compound & symmetry & case & lab value & functional & ΔH$_f$ [eV atom⁻¹] \\
\hline
LaAu$_2$Sb & #166 & NSP calculation & - & DFT-r2SCAN & -0.81 \\
Ag$_3$In(PO$_4$)$_2$ & #12 & - & - & DFT-r2SCAN & -1.67 \\
AgPd2Br5 & Fdd2 & no spin & - & r2SCAN+rVV10 & -0.35 \\
Ba$_2$NiF$_6$ & #139 & - & - & DFT-r2SCAN & -3.56 \\
CaAu$_2$Al & #166 & - & - & DFT-r2SCAN & -0.68 \\
Ce3SiCl3 & Pm-3m & - & - & DFT-r2SCAN & -1.85 \\
alpha-lead tin fluoride & - & - & - & r2SCAN+rVV10 & -2.53 \\
ThClF$_3$ & #187 & - & - & DFT-HSE06 & -3.68 \\
FeCoSb$_4$ & #12 & - & - & DFT-PBE & -0.09 \\
Bi2C40(CO3)3 & P321 & - & - & r2SCAN+rVV10 & -0.36 \\
CrCoB$_8$ & #10 & - & - & DFT-r2SCAN & -0.16 \\
Cs7Fe2Cl11 & C2/m & - & - & r2SCAN+U+rVV10 & -1.98 \\
LiDyO$_2$ & #62 & - & - & DFT-HSE06 & -3.04 \\
Fe$_2$O$_3$ (ferric oxide) & #148 & - & Fe2O3 (R-3c): formation enthalpy -822.16 kJ/mol (298 K) & DFT-r2SCAN & -1.59 \\
BiOF (bismuth oxyfluoride) & #63 & - & - & r2SCAN+D4 & -1.95 \\
Co$_6$P & #123 & - & - & DFT-r2SCAN & -0.04 \\